Sc₂Ru₅SnB₂ (space group P4/mbm) by r²SCAN => imaginary dielectric function ε2 (interband only) at 3 eV 19, imaginary dielectric function ε2 (interband only) at 5 eV 11
Ca₂CuTaO₆ (space group P2₁/m) by r²SCAN => imaginary dielectric function ε2 (interband only) at 0.5 eV 2.0, imaginary dielectric function ε2 (interband only) at 0.75 eV 4.0, imaginary dielectric function ε2 (interband only) at 1 eV 9.1, imaginary dielectric function ε2 (interband only) at 1.25 eV 7.5, imaginary dielectric function ε2 (interband only) at 1.5 eV 6.4, imaginary dielectric function ε2 (interband only) at 2 eV 4.9
Y₂MgPt₄Si₃ (space group P-4m2) by r²SCAN => imaginary dielectric function ε2 (interband only) at 3 eV 7.4, imaginary dielectric function ε2 (interband only) at 5 eV 7.7
Hf₃PtAl₃Ge₂ (space group P-62m) by r²SCAN => imaginary dielectric function ε2 (interband only) at 0.5 eV 53, imaginary dielectric function ε2 (interband only) at 0.75 eV 31, imaginary dielectric function ε2 (interband only) at 1 eV 36, imaginary dielectric function ε2 (interband only) at 1.25 eV 26, imaginary dielectric function ε2 (interband only) at 1.5 eV 21, imaginary dielectric function ε2 (interband only) at 2 eV 24
Rb2PtI5 (space group Cmmm) by r2SCAN+rVV10 => imaginary dielectric function ε2 (interband only) at 3 eV 1.1, imaginary dielectric function ε2 (interband only) at 5 eV 1.6
Ta5Rh4Pd (space group P4/mmm) by r²SCAN => imaginary dielectric function ε2 (interband only) at 3 eV 17, imaginary dielectric function ε2 (interband only) at 5 eV 13
CrMnFe2N (space group P4/mmm) by r²SCAN => imaginary dielectric function ε2 (interband only) at 0.5 eV 32, imaginary dielectric function ε2 (interband only) at 0.75 eV 18, imaginary dielectric function ε2 (interband only) at 1 eV 21, imaginary dielectric function ε2 (interband only) at 1.25 eV 23, imaginary dielectric function ε2 (interband only) at 1.5 eV 18, imaginary dielectric function ε2 (interband only) at 2 eV 19
Rh₂ZnAl (space group P4/mmm) by r²SCAN => imaginary dielectric function ε2 (interband only) at 0.5 eV 22, imaginary dielectric function ε2 (interband only) at 0.75 eV 16, imaginary dielectric function ε2 (interband only) at 1 eV 15, imaginary dielectric function ε2 (interband only) at 1.25 eV 14, imaginary dielectric function ε2 (interband only) at 1.5 eV 15, imaginary dielectric function ε2 (interband only) at 2 eV 15
NbFe₄Cu (space group F-43m) by r²SCAN => imaginary dielectric function ε2 (interband only) at 3 eV 18, imaginary dielectric function ε2 (interband only) at 5 eV 10
YMg₃Ag₂ (space group P6/mmm) by r²SCAN => imaginary dielectric function ε2 (interband only) at 3 eV 6.0, imaginary dielectric function ε2 (interband only) at 5 eV 4.2
Ba₃Ag₃In₈ (space group Immm) by r²SCAN => imaginary dielectric function ε2 (interband only) at 0.5 eV 37, imaginary dielectric function ε2 (interband only) at 0.75 eV 44, imaginary dielectric function ε2 (interband only) at 1 eV 39, imaginary dielectric function ε2 (interband only) at 1.25 eV 33, imaginary dielectric function ε2 (interband only) at 1.5 eV 30, imaginary dielectric function ε2 (interband only) at 2 eV 22
Zr₂NbMoC₄ (space group R3m) by r²SCAN => imaginary dielectric function ε2 (interband only) at 3 eV 12, imaginary dielectric function ε2 (interband only) at 5 eV 11
LaRuRhP₂ (space group I-4m2) by r²SCAN => imaginary dielectric function ε2 (interband only) at 3 eV 12, imaginary dielectric function ε2 (interband only) at 5 eV 9.6
SrCa₃Mg₃ (space group Cmmm) by r²SCAN => imaginary dielectric function ε2 (interband only) at 3 eV 5.1, imaginary dielectric function ε2 (interband only) at 5 eV 2.1
Ti3Nb2Ga2 (space group R-3m) by r²SCAN => imaginary dielectric function ε2 (interband only) at 0.5 eV 62, imaginary dielectric function ε2 (interband only) at 0.75 eV 43, imaginary dielectric function ε2 (interband only) at 1 eV 31, imaginary dielectric function ε2 (interband only) at 1.25 eV 35, imaginary dielectric function ε2 (interband only) at 1.5 eV 30, imaginary dielectric function ε2 (interband only) at 2 eV 26
Ca₂IrSn₈ (space group P4/mmm) by r²SCAN => imaginary dielectric function ε2 (interband only) at 0.5 eV 108, imaginary dielectric function ε2 (interband only) at 0.75 eV 101, imaginary dielectric function ε2 (interband only) at 1 eV 78, imaginary dielectric function ε2 (interband only) at 1.25 eV 58, imaginary dielectric function ε2 (interband only) at 1.5 eV 42, imaginary dielectric function ε2 (interband only) at 2 eV 27